PBE gives a (10-10) thin film of GaAs (thickness ≈ 10 Å, Sb substituted for the outermost As) an EA of 3.69 eV.